Relaxed structures from a DFT study of Hf on Al's site next to Ti on Al's site in AlN (P63mc)

They can include metastable forms and reference structures, such as a clean host or a free molecule. Learned potentials proposed many of the starting structures, and made any amorphous part.

A periodic cell (Al148HfN150Ti, charge +1, net moment 1 μB), relaxed in r2SCAN:
300
Lattice="15.5355 0 0 -7.7677 13.4541 0 0 0 14.9367" pbc="T T T"
Al -0.001 1.794 0.002
Al 3.105 1.794 0.003
Al 6.213 1.789 0.005
Al 9.32 1.789 0.004
Al 12.428 1.791 0.003
Al -1.552 4.483 0.003
Al 1.552 4.484 0.003
Al 4.655 4.482 0.007
Al 7.765 4.483 0.02
Al 10.876 4.48 0.012
Al -3.105 7.177 0.01
Al -0.001 7.177 0.002
Al 3.102 7.177 0.005
Al 6.211 7.175 0.02
Al 9.316 7.173 0.018
Al -4.659 9.869 0.01
Al -1.553 9.867 0.001
Al 1.551 9.867 0.003
Al 4.655 9.869 0.004
Al 7.764 9.871 0.012
Al -6.216 12.56 0.003
Al -3.107 12.557 0.002
Al -0.001 12.555 0.003
Al 3.104 12.556 0.002
Al 6.211 12.559 0.003
N 0 1.794 1.9
N 3.106 1.795 1.901
N 6.215 1.792 1.902
N 9.321 1.791 1.9
N 12.428 1.793 1.9
N -1.552 4.484 1.9
N 1.553 4.484 1.901
N 4.658 4.484 1.904
N 7.768 4.491 1.927
N 10.877 4.485 1.908
N -3.107 7.176 1.907
N 0 7.177 1.899
N 3.105 7.178 1.902
N 6.219 7.173 1.927
N 9.317 7.174 1.925
N -4.661 9.867 1.907
N -1.553 9.867 1.899
N 1.552 9.867 1.901
N 4.657 9.868 1.9
N 7.769 9.869 1.908
N -6.215 12.56 1.9
N -3.106 12.557 1.899
N -0.001 12.556 1.901
N 3.105 12.557 1.9
N 6.213 12.558 1.9
Al 1.553 0.899 2.49
Al 4.659 0.896 2.488
Al 7.768 0.894 2.491
Al 10.876 0.894 2.489
Al 13.983 0.898 2.488
Al 0.001 3.587 2.49
Al 3.104 3.586 2.492
Al 6.206 3.582 2.488
Al 9.327 3.579 2.487
Al 12.434 3.584 2.489
Al -1.548 6.276 2.487
Al 1.552 6.278 2.488
Al 4.651 6.275 2.488
Al 7.769 6.28 2.527
Al 10.88 6.277 2.497
Al -3.103 8.972 2.489
Al 0 8.97 2.489
Al 3.104 8.972 2.491
Al 6.209 8.979 2.487
Al 9.322 8.976 2.497
Al -4.66 11.667 2.487
Al -1.553 11.661 2.489
Al 1.553 11.66 2.49
Al 4.658 11.663 2.489
Al 7.767 11.668 2.489
N 1.554 0.9 4.389
N 4.658 0.897 4.386
N 7.769 0.896 4.391
N 10.878 0.894 4.387
N 13.984 0.899 4.387
N 0.003 3.587 4.389
N 3.107 3.588 4.392
N 6.206 3.58 4.386
N 9.332 3.575 4.383
N 12.436 3.584 4.387
N -1.544 6.275 4.383
N 1.552 6.277 4.386
N 4.649 6.276 4.386
N 10.886 6.275 4.402
N -3.102 8.973 4.386
N 0.001 8.97 4.388
N 3.106 8.972 4.391
N 6.208 8.985 4.383
N 9.324 8.981 4.402
N -4.66 11.671 4.383
N -1.553 11.661 4.388
N 1.554 11.661 4.39
N 4.66 11.665 4.387
N 7.768 11.67 4.387
N 7.773 6.282 4.48
Al 0.001 1.795 4.977
Al 3.107 1.794 4.978
Al 6.211 1.784 4.976
Al 9.326 1.781 4.979
Al 12.431 1.789 4.975
Al 7.77 4.438 4.953
Al -1.547 4.483 4.975
Al 1.554 4.485 4.978
Al 4.658 4.483 4.978
Al 10.883 4.47 4.967
Al -3.084 7.18 4.965
Al 0.005 7.177 4.974
Al 3.096 7.179 4.976
Al 6.175 7.202 4.953
Al 9.36 7.198 4.995
Al -4.645 9.884 4.965
Al -1.548 9.87 4.978
Al 1.552 9.869 4.979
Al 4.651 9.878 4.979
Al 7.759 9.881 4.967
Al -6.213 12.564 4.975
Al -3.104 12.561 4.974
Al 0.001 12.555 4.979
Al 3.106 12.557 4.978
Al 6.211 12.563 4.975
N 0.001 1.795 6.878
N 3.109 1.796 6.879
N 6.208 1.771 6.875
N 9.332 1.768 6.881
N 12.431 1.787 6.876
N 7.78 4.357 6.854
N -1.548 4.483 6.878
N 1.555 4.486 6.879
N 4.666 4.488 6.882
N 10.884 4.464 6.867
N -3.06 7.184 6.862
N 0.008 7.179 6.874
N 3.084 7.182 6.875
N 9.438 7.243 6.921
N 6.11 7.251 6.854
N -4.63 9.904 6.862
N -1.548 9.87 6.879
N 1.55 9.869 6.879
N 4.643 9.889 6.881
N 7.754 9.885 6.867
N -6.213 12.564 6.878
N -3.1 12.563 6.874
N 0.001 12.553 6.879
N 3.104 12.556 6.878
N 6.209 12.564 6.876
Ti 7.704 6.242 7.321
Al 10.962 6.254 7.413
Al 9.344 9.058 7.413
Al 1.553 0.904 7.468
Al 4.656 0.891 7.469
Al 7.768 0.887 7.468
Al 10.883 0.885 7.47
Al 13.985 0.899 7.467
Al 6.19 3.544 7.476
Al 9.351 3.543 7.475
Al 0.005 3.585 7.468
Al 3.103 3.586 7.47
Al 12.445 3.572 7.464
Al -1.526 6.275 7.464
Al 1.546 6.278 7.469
Al 4.61 6.281 7.476
Al -3.097 8.976 7.457
Al 0.002 8.97 7.466
Al 3.098 8.975 7.468
Al 6.19 9.019 7.475
Al -4.65 11.687 7.464
Al -1.552 11.662 7.466
Al 1.552 11.66 7.468
Al 4.654 11.674 7.47
Al 7.763 11.683 7.464
N 11.009 6.189 9.319
N 9.31 9.131 9.319
N 1.552 0.903 9.368
N 4.654 0.893 9.369
N 7.765 0.893 9.371
N 10.876 0.894 9.372
N 13.984 0.899 9.367
N 6.183 3.548 9.37
N 0.004 3.584 9.368
N 3.101 3.584 9.369
N 9.32 3.584 9.378
N 12.45 3.559 9.365
N 7.596 6.18 9.384
N -1.523 6.27 9.366
N 1.547 6.275 9.369
N 4.61 6.272 9.37
N -3.117 8.964 9.366
N -0.002 8.968 9.369
N 3.102 8.97 9.371
N 6.21 8.971 9.378
N -4.653 11.692 9.366
N -1.556 11.659 9.369
N 1.552 11.66 9.369
N 4.658 11.664 9.372
N 7.753 11.695 9.365
Hf 9.305 7.167 9.822
Al 0 1.794 9.959
Al 3.104 1.794 9.96
Al 6.203 1.768 9.968
Al 9.32 1.777 9.966
Al 12.435 1.777 9.963
Al 7.721 4.408 9.979
Al 10.909 4.418 9.968
Al -1.542 4.476 9.959
Al 1.551 4.483 9.96
Al 4.646 4.477 9.964
Al -3.042 7.172 9.962
Al 0.011 7.177 9.964
Al 3.079 7.179 9.968
Al 6.123 7.174 9.979
Al -4.631 9.925 9.962
Al -1.55 9.869 9.957
Al 1.549 9.869 9.96
Al 4.645 9.875 9.966
Al 7.727 9.93 9.968
Al -6.216 12.572 9.959
Al -3.101 12.567 9.964
Al 0 12.552 9.96
Al 3.102 12.555 9.963
Al 6.203 12.572 9.963
N -0.002 1.793 11.859
N 3.106 1.793 11.86
N 6.211 1.788 11.866
N 9.319 1.791 11.864
N 12.427 1.791 11.862
N -1.556 4.483 11.859
N 1.552 4.485 11.86
N 4.659 4.484 11.865
N 7.762 4.472 11.872
N 10.874 4.48 11.862
N -3.109 7.172 11.857
N -0.002 7.176 11.862
N 3.1 7.177 11.866
N 6.2 7.178 11.872
N 9.316 7.173 11.892
N -4.665 9.867 11.857
N -1.558 9.864 11.856
N 1.55 9.866 11.859
N 4.657 9.867 11.864
N 7.763 9.869 11.862
N -6.217 12.557 11.859
N -3.108 12.556 11.862
N -0.002 12.555 11.859
N 3.104 12.556 11.861
N 6.21 12.558 11.862
Al 1.552 0.899 12.45
Al 0 3.586 12.45
Al 4.656 0.895 12.455
Al 7.765 0.891 12.454
Al 10.874 0.893 12.453
Al 13.982 0.897 12.453
Al 3.102 3.585 12.451
Al 6.203 3.577 12.465
Al 9.319 3.579 12.462
Al 12.434 3.58 12.456
Al -1.548 6.274 12.454
Al 1.549 6.276 12.455
Al 4.646 6.275 12.465
Al 7.737 6.261 12.471
Al 10.894 6.264 12.475
Al -3.107 8.97 12.453
Al -0.002 8.97 12.45
Al 3.1 8.971 12.454
Al 6.205 8.973 12.462
Al 9.318 8.994 12.475
Al -4.662 11.668 12.454
Al -1.554 11.659 12.45
Al 1.551 11.659 12.451
Al 4.656 11.662 12.453
Al 7.764 11.67 12.456
N 1.552 0.897 14.348
N 10.874 0.896 14.35
N 13.981 0.897 14.35
N -0.001 3.587 14.348
N 3.105 3.587 14.349
N -3.111 8.968 14.35
N -0.002 8.969 14.348
N -1.555 11.659 14.348
N 1.552 11.66 14.349
N 4.659 11.66 14.35
N 4.658 0.896 14.351
N 7.766 0.895 14.351
N 6.213 3.587 14.361
N 9.319 3.589 14.36
N 12.427 3.587 14.351
N -1.557 6.278 14.35
N 1.551 6.278 14.351
N 4.659 6.279 14.361
N 7.763 6.276 14.362
N 10.873 6.278 14.362
N 3.104 8.97 14.351
N 6.214 8.968 14.36
N 9.319 8.969 14.362
N -4.663 11.658 14.35
N 7.766 11.66 14.351

A periodic cell (Al148HfN150Ti, net moment 2 μB), relaxed in r2SCAN:
300
Lattice="15.5355 0 0 -7.7677 13.4541 0 0 0 14.9367" pbc="T T T"
Al -0.034 1.805 0.005
Al 9.383 1.804 0.009
Al 12.439 1.801 0.006
Al 2.991 1.876 0.005
Al -1.565 4.491 0.002
Al 1.528 4.512 0.005
Al 10.872 4.49 0.002
Al -3.112 7.173 0.002
Al 0.002 7.162 0.005
Al 3.104 7.177 0.002
Al 9.316 7.169 0.003
Al -4.685 9.839 0.002
Al -1.518 9.801 0.003
Al 1.569 9.851 0.002
Al 4.664 9.862 0
Al 7.761 9.863 -0.001
Al 0.066 12.538 0.001
Al -6.263 12.566 -0.001
Al 3.127 12.556 0.002
Al 6.204 12.559 0.002
N -0.004 1.798 1.906
N 3.103 1.797 1.905
N 9.336 1.792 1.911
N 12.434 1.798 1.906
N -1.558 4.488 1.903
N 1.547 4.488 1.906
N 4.658 4.484 1.905
N 7.773 4.489 1.902
N 10.875 4.487 1.903
N -3.109 7.179 1.903
N -0.002 7.173 1.906
N 3.105 7.174 1.903
N 6.214 7.174 1.901
N 9.322 7.176 1.904
N -4.664 9.865 1.903
N -1.549 9.863 1.904
N 1.558 9.859 1.905
N 4.663 9.865 1.902
N 7.768 9.867 1.902
N 0.015 12.544 1.911
N -6.216 12.559 1.903
N 3.116 12.557 1.905
N 6.214 12.56 1.903
N 6.238 1.793 2.002
N -3.108 12.543 2.008
Al 1.549 0.899 2.499
Al 4.674 0.919 2.531
Al 7.786 0.888 2.519
Al 10.885 0.896 2.498
Al 13.981 0.898 2.496
Al -0.005 3.592 2.494
Al 3.106 3.595 2.497
Al 6.222 3.594 2.494
Al 9.32 3.588 2.493
Al 12.426 3.59 2.493
Al -1.556 6.279 2.494
Al 1.553 6.28 2.495
Al 4.661 6.277 2.49
Al 7.768 6.278 2.491
Al 10.873 6.279 2.492
Al -3.108 8.969 2.496
Al 0.007 8.963 2.497
Al 3.112 8.965 2.492
Al 6.215 8.966 2.49
Al 9.317 8.965 2.494
Al -4.686 11.644 2.525
Al -1.521 11.646 2.537
Al 1.57 11.652 2.498
Al 4.665 11.657 2.493
Al 7.763 11.659 2.493
N 1.551 0.896 4.398
N 4.651 0.901 4.423
N 7.781 0.888 4.417
N 10.881 0.895 4.396
N 13.982 0.896 4.393
N -0.003 3.59 4.392
N 3.105 3.589 4.397
N 6.215 3.598 4.403
N 9.322 3.588 4.395
N 12.428 3.589 4.392
N -1.555 6.28 4.392
N 1.553 6.28 4.393
N 4.66 6.28 4.39
N 7.769 6.28 4.391
N 10.875 6.28 4.391
N -3.107 8.972 4.396
N 0.001 8.968 4.396
N 3.11 8.968 4.391
N 6.216 8.969 4.39
N 9.321 8.969 4.394
N -4.67 11.654 4.414
N -1.544 11.655 4.421
N 1.56 11.656 4.398
N 4.664 11.658 4.392
N 7.767 11.66 4.392
Al -0.004 1.797 4.98
Al 3.102 1.798 4.995
Al 6.219 1.798 4.977
Al 9.329 1.795 4.988
Al 12.43 1.796 4.982
Al -1.556 4.486 4.981
Al 1.55 4.487 4.979
Al 4.662 4.488 4.982
Al 7.768 4.487 4.984
Al 10.874 4.486 4.981
Al -3.109 7.175 4.981
Al -0.001 7.174 4.982
Al 3.108 7.175 4.98
Al 6.214 7.175 4.979
Al 9.32 7.174 4.981
Al -4.664 9.861 4.993
Al -1.551 9.86 4.995
Al 1.558 9.862 4.983
Al 4.663 9.864 4.981
Al 7.766 9.865 4.981
Al -6.221 12.557 4.992
Al -3.109 12.557 4.989
Al 0.012 12.554 5.001
Al 3.113 12.556 4.982
Al 6.214 12.557 4.982
N -0.005 1.797 6.876
N 3.104 1.795 6.893
N 6.215 1.794 6.884
N 9.326 1.796 6.885
N 12.429 1.796 6.88
N -1.556 4.487 6.879
N 1.548 4.487 6.875
N 4.66 4.487 6.88
N 7.769 4.486 6.883
N 10.875 4.487 6.879
N -3.109 7.175 6.879
N -0.002 7.175 6.879
N 3.107 7.175 6.879
N 6.214 7.176 6.878
N 9.321 7.176 6.88
N -4.662 9.865 6.89
N -1.553 9.863 6.891
N 1.556 9.863 6.88
N 4.662 9.865 6.88
N 7.767 9.866 6.88
N -6.217 12.556 6.888
N -3.107 12.556 6.892
N 0.004 12.554 6.897
N 3.111 12.556 6.88
N 6.214 12.557 6.88
Al 1.545 0.898 7.464
Al 4.663 0.898 7.475
Al 7.771 0.901 7.469
Al 10.878 0.896 7.469
Al 13.98 0.897 7.468
Al -0.003 3.59 7.466
Al 3.104 3.597 7.462
Al 6.214 3.589 7.468
Al 9.323 3.591 7.469
Al 12.427 3.589 7.469
Al -1.555 6.279 7.469
Al 1.553 6.28 7.467
Al 4.661 6.28 7.468
Al 7.767 6.279 7.469
Al 10.873 6.278 7.47
Al -3.109 8.965 7.471
Al 0.005 8.966 7.469
Al 3.11 8.967 7.47
Al 6.214 8.968 7.47
Al 9.318 8.967 7.471
Al -4.662 11.661 7.477
Al -1.554 11.658 7.475
Al 1.562 11.656 7.469
Al 4.662 11.658 7.47
Al 7.764 11.658 7.471
N 1.538 0.897 9.355
N 4.66 0.897 9.389
N 7.772 0.9 9.368
N 10.879 0.894 9.365
N 13.978 0.897 9.366
N -0.005 3.591 9.364
N 3.1 3.601 9.352
N 6.213 3.588 9.369
N 9.322 3.591 9.364
N 12.426 3.589 9.368
N -1.556 6.28 9.367
N 1.552 6.281 9.364
N 4.661 6.281 9.366
N 7.766 6.28 9.367
N 10.873 6.279 9.369
N -3.11 8.965 9.367
N 0.006 8.966 9.364
N 3.11 8.968 9.368
N 6.214 8.968 9.369
N 9.317 8.968 9.369
N -4.661 11.662 9.382
N -1.554 11.657 9.379
N 1.564 11.654 9.363
N 4.663 11.658 9.368
N 7.764 11.658 9.369
Al 3.084 1.809 9.923
Al -1.551 9.852 9.945
Al 0.014 12.556 9.938
Al -0.009 1.798 9.954
Al 6.224 1.8 9.962
Al 9.33 1.798 9.95
Al 12.428 1.796 9.957
Al -1.557 4.486 9.957
Al 1.547 4.49 9.953
Al 4.655 4.487 9.952
Al 7.769 4.486 9.956
Al 10.873 4.486 9.959
Al -3.11 7.172 9.959
Al 0 7.173 9.955
Al 3.107 7.174 9.957
Al 6.213 7.174 9.96
Al 9.318 7.173 9.958
Al -4.664 9.859 9.953
Al 1.558 9.863 9.957
Al 4.662 9.865 9.959
Al 7.765 9.865 9.96
Al -6.224 12.563 9.95
Al -3.106 12.553 9.969
Al 3.112 12.557 9.958
Al 6.212 12.558 9.957
N 3.057 1.824 11.8
N 9.339 1.8 11.842
N 1.538 4.494 11.85
N 4.648 4.486 11.846
N 7.772 4.487 11.849
N -1.549 9.842 11.838
N 0.027 12.549 11.826
N -6.228 12.568 11.848
N -0.016 1.802 11.852
N 6.229 1.795 11.876
N 12.429 1.799 11.854
N -1.561 4.489 11.857
N 10.874 4.487 11.858
N -3.111 7.174 11.859
N -0.003 7.171 11.853
N 3.104 7.174 11.856
N 6.212 7.173 11.859
N 9.319 7.173 11.856
N -4.664 9.856 11.85
N 1.557 9.861 11.857
N 4.662 9.865 11.858
N 7.767 9.867 11.86
N -3.1 12.549 11.902
N 3.115 12.558 11.857
N 6.211 12.56 11.856
Al 1.535 0.91 12.439
Al 4.612 0.946 12.354
Al 7.805 0.88 12.424
Al 10.883 0.898 12.449
Al 13.976 0.9 12.446
Al -0.009 3.594 12.445
Al 3.09 3.602 12.44
Al 9.32 3.588 12.447
Al 12.424 3.59 12.447
Al -1.556 6.279 12.446
Al 1.55 6.281 12.445
Al 10.871 6.278 12.448
Al -3.107 8.966 12.442
Al 0.009 8.958 12.444
Al 3.111 8.965 12.449
Al 6.213 8.966 12.45
Al 9.315 8.962 12.447
Al -4.696 11.646 12.419
Al -1.501 11.631 12.389
Al 4.664 11.658 12.449
Al 7.759 11.661 12.447
Al 6.21 3.609 12.452
Al 4.657 6.277 12.45
Al 7.766 6.275 12.45
Al 1.571 11.653 12.45
N 4.422 1.051 14.189
N 7.944 0.837 14.302
N 1.494 0.906 14.344
N 10.915 0.895 14.349
N 13.973 0.897 14.347
N -0.016 3.598 14.349
N 3.065 3.644 14.342
N 9.325 3.593 14.349
N 12.425 3.592 14.349
N 6.198 3.677 14.319
N -1.559 6.282 14.349
N 1.547 6.289 14.346
N 4.65 6.295 14.348
N 7.771 6.286 14.348
N 10.873 6.282 14.349
N 0.025 8.935 14.345
N -3.108 8.971 14.349
N 3.116 8.964 14.347
N 6.214 8.966 14.348
N 9.309 8.954 14.347
N -1.396 11.54 14.275
N -4.766 11.611 14.312
N 1.602 11.633 14.349
N 4.668 11.654 14.348
N 7.742 11.656 14.347
Ti 6.223 1.65 14.877
Al 4.651 4.498 14.934
Al 7.756 4.49 14.935
Al 6.212 7.171 14.935
Hf -3.02 12.629 14.88

A periodic cell (Al148HfN150Ti, charge -1, net moment 3 μB), relaxed in r2SCAN:
300
Lattice="15.5355 0 0 -7.7677 13.4541 0 0 0 14.9367" pbc="T T T"
Ti 6.184 1.58 0.016
Al -0.035 1.804 0.005
Al 12.437 1.8 0.005
Al -1.564 4.491 0.003
Al 1.532 4.509 0.005
Al 7.755 4.48 0.001
Al 10.872 4.489 0.003
Al -3.112 7.174 0.003
Al 0.003 7.163 0.006
Al 3.105 7.177 0.002
Al 6.213 7.168 -0.001
Al 9.317 7.17 0.004
Al -1.52 9.809 -0.001
Al -4.678 9.852 0.003
Al 1.561 9.862 0.003
Al 4.661 9.864 0.001
Al 7.764 9.864 0
Al 0.02 12.585 0.015
Al 3.111 12.559 0
Al 6.203 12.56 0.001
N -0.007 1.797 1.907
N 3.098 1.796 1.897
N 9.331 1.791 1.904
N 12.432 1.798 1.907
N -1.558 4.488 1.904
N 1.546 4.487 1.907
N 4.655 4.492 1.907
N 7.774 4.496 1.909
N 10.875 4.486 1.905
N -3.108 7.177 1.905
N -0.002 7.17 1.907
N 3.104 7.174 1.904
N 6.214 7.176 1.903
N 9.323 7.176 1.906
N -4.666 9.859 1.907
N -1.548 9.86 1.906
N 1.56 9.855 1.908
N 4.663 9.865 1.904
N 7.768 9.866 1.904
N 0.027 12.532 1.941
N -6.218 12.556 1.905
N 3.118 12.556 1.907
N 6.214 12.56 1.904
N 6.231 1.821 2.101
N -3.115 12.526 2.069
Al 1.551 0.898 2.494
Al 4.677 0.914 2.526
Al 7.771 0.886 2.511
Al 10.877 0.896 2.492
Al 13.979 0.897 2.495
Al -0.004 3.59 2.492
Al 3.11 3.59 2.492
Al 6.218 3.608 2.513
Al 9.315 3.583 2.49
Al 12.425 3.589 2.492
Al -1.556 6.279 2.493
Al 1.554 6.279 2.495
Al 4.659 6.278 2.489
Al 7.769 6.279 2.491
Al 10.873 6.278 2.492
Al -3.107 8.972 2.494
Al 0.007 8.964 2.496
Al 3.112 8.964 2.492
Al 6.215 8.967 2.49
Al 9.318 8.964 2.494
Al -4.686 11.64 2.531
Al -1.52 11.647 2.545
Al 1.573 11.648 2.501
Al 4.664 11.659 2.491
Al 7.763 11.66 2.491
N 1.548 0.896 4.396
N 4.641 0.9 4.433
N 7.791 0.883 4.424
N 10.883 0.895 4.394
N 13.981 0.895 4.393
N -0.004 3.59 4.391
N 3.104 3.59 4.395
N 6.216 3.617 4.421
N 9.323 3.588 4.394
N 12.429 3.589 4.392
N -1.555 6.279 4.393
N 1.554 6.28 4.393
N 4.659 6.285 4.391
N 7.77 6.285 4.393
N 10.875 6.28 4.392
N -3.107 8.969 4.397
N 0.003 8.965 4.396
N 3.112 8.966 4.393
N 6.215 8.969 4.392
N 9.319 8.967 4.395
N -4.68 11.646 4.424
N -1.539 11.648 4.433
N 1.57 11.649 4.404
N 4.666 11.657 4.392
N 7.764 11.659 4.392
Al 6.219 1.799 4.95
Al -0.004 1.796 4.977
Al 3.101 1.797 4.993
Al 9.329 1.793 4.985
Al 12.43 1.795 4.979
Al -1.556 4.485 4.981
Al 1.551 4.486 4.977
Al 4.66 4.492 4.984
Al 7.771 4.492 4.986
Al 10.874 4.485 4.979
Al -3.108 7.174 4.981
Al 0 7.173 4.981
Al 3.109 7.175 4.981
Al 6.214 7.175 4.98
Al 9.32 7.175 4.982
Al -4.665 9.858 4.994
Al -1.55 9.856 4.995
Al 1.56 9.86 4.983
Al 4.663 9.865 4.981
Al 7.767 9.865 4.982
Al -6.223 12.556 4.99
Al -3.111 12.554 4.975
Al 0.017 12.552 4.996
Al 3.115 12.556 4.981
Al 6.214 12.556 4.981
N -0.007 1.797 6.874
N 3.099 1.798 6.891
N 6.216 1.796 6.87
N 9.331 1.798 6.883
N 12.431 1.796 6.878
N -1.556 4.486 6.879
N 1.547 4.488 6.874
N 4.657 4.491 6.88
N 7.773 4.49 6.883
N 10.878 4.488 6.877
N -3.108 7.173 6.879
N -0.001 7.173 6.879
N 3.107 7.176 6.881
N 6.214 7.177 6.881
N 9.321 7.176 6.882
N -4.663 9.861 6.89
N -1.553 9.856 6.89
N 1.557 9.86 6.88
N 4.662 9.865 6.882
N 7.767 9.865 6.882
N -6.22 12.555 6.885
N -3.109 12.552 6.883
N 0.007 12.551 6.893
N 3.114 12.556 6.878
N 6.214 12.557 6.881
Al 1.543 0.897 7.461
Al 4.665 0.897 7.458
Al 7.769 0.901 7.454
Al 10.879 0.896 7.466
Al 13.98 0.897 7.468
Al -0.003 3.589 7.466
Al 3.103 3.598 7.46
Al 6.214 3.588 7.456
Al 9.324 3.592 7.466
Al 12.427 3.589 7.468
Al -1.555 6.278 7.469
Al 1.553 6.279 7.468
Al 4.661 6.28 7.472
Al 7.767 6.279 7.472
Al 10.874 6.278 7.47
Al -3.109 8.964 7.472
Al 0.005 8.965 7.47
Al 3.109 8.967 7.473
Al 6.214 8.968 7.473
Al 9.318 8.967 7.474
Al -4.662 11.66 7.469
Al -1.554 11.657 7.464
Al 1.563 11.655 7.466
Al 4.662 11.659 7.472
Al 7.764 11.658 7.473
N 1.534 0.894 9.348
N 3.101 3.605 9.347
N 4.658 0.897 9.369
N 7.774 0.9 9.351
N 10.882 0.893 9.36
N 13.978 0.896 9.365
N -0.004 3.59 9.364
N 6.213 3.592 9.356
N 9.323 3.595 9.359
N 12.426 3.589 9.367
N -1.556 6.279 9.368
N 1.553 6.282 9.365
N 4.661 6.281 9.369
N 7.766 6.281 9.369
N 10.873 6.279 9.369
N -3.111 8.964 9.365
N 0.007 8.965 9.364
N 3.11 8.968 9.371
N 6.214 8.968 9.372
N 9.317 8.968 9.371
N -4.664 11.66 9.371
N -1.553 11.654 9.363
N 1.566 11.653 9.358
N 4.663 11.658 9.37
N 7.764 11.657 9.37
Al 3.083 1.809 9.909
Al 6.224 1.8 9.947
Al 9.33 1.799 9.94
Al -1.551 9.855 9.942
Al 0.012 12.557 9.929
Al -0.007 1.797 9.955
Al 12.427 1.795 9.957
Al -1.557 4.486 9.958
Al 1.55 4.489 9.955
Al 4.659 4.483 9.954
Al 7.766 4.483 9.957
Al 10.872 4.485 9.96
Al -3.11 7.174 9.961
Al 0 7.174 9.958
Al 3.107 7.174 9.961
Al 6.213 7.174 9.964
Al 9.319 7.173 9.962
Al -4.663 9.863 9.956
Al 1.557 9.866 9.962
Al 4.661 9.865 9.963
Al 7.766 9.865 9.964
Al -6.22 12.562 9.952
Al -3.105 12.551 9.954
Al 3.108 12.557 9.961
Al 6.212 12.558 9.96
N 3.049 1.828 11.775
N 6.228 1.796 11.844
N 9.346 1.807 11.821
N 4.652 4.482 11.848
N 7.77 4.485 11.85
N -1.55 9.839 11.829
N 0.023 12.549 11.808
N -6.224 12.566 11.848
N -0.016 1.801 11.851
N 12.43 1.799 11.853
N -1.56 4.489 11.857
N 1.539 4.494 11.85
N 10.875 4.489 11.857
N -3.11 7.174 11.859
N -0.002 7.171 11.854
N 3.106 7.175 11.859
N 6.213 7.173 11.862
N 9.319 7.174 11.859
N -4.663 9.859 11.852
N 1.556 9.864 11.86
N 4.662 9.865 11.861
N 7.767 9.867 11.862
N -3.1 12.544 11.868
N 3.111 12.558 11.858
N 6.211 12.559 11.858
Al 4.614 0.942 12.329
Al 1.542 0.909 12.438
Al 7.802 0.887 12.415
Al 10.877 0.901 12.449
Al 13.976 0.9 12.448
Al -0.007 3.592 12.446
Al 3.094 3.595 12.438
Al 9.319 3.585 12.446
Al 12.424 3.589 12.448
Al -1.556 6.28 12.448
Al 1.551 6.28 12.448
Al -3.106 8.97 12.444
Al 0.005 8.962 12.447
Al -1.507 11.636 12.389
Al -4.68 11.654 12.438
Al 6.212 3.589 12.473
Al 4.659 6.271 12.454
Al 7.766 6.271 12.455
Al 10.872 6.278 12.45
Al 3.108 8.968 12.453
Al 6.213 8.966 12.454
Al 9.319 8.966 12.452
Al 1.556 11.663 12.463
Al 4.659 11.661 12.453
Al 7.763 11.663 12.451
N 4.379 1.042 14.127
N 7.977 0.839 14.251
N 1.482 0.906 14.342
N 10.922 0.898 14.346
N 13.971 0.898 14.348
N -0.016 3.598 14.35
N 3.065 3.645 14.341
N 9.331 3.597 14.348
N 12.427 3.593 14.349
N 6.211 3.667 14.334
N -1.558 6.28 14.35
N 1.548 6.287 14.348
N 0.025 8.93 14.347
N -3.109 8.965 14.35
N -1.396 11.521 14.256
N -4.756 11.613 14.321
N 7.742 11.657 14.349
N 4.651 6.292 14.35
N 7.775 6.287 14.352
N 10.875 6.281 14.351
N 3.113 8.965 14.351
N 6.213 8.966 14.351
N 9.311 8.955 14.35
N 1.584 11.64 14.359
N 4.663 11.655 14.35
Al 9.37 1.797 14.932
Al 2.995 1.867 14.928
Al 4.664 4.486 14.932
Al -6.248 12.562 14.933
Hf -2.977 12.679 14.921
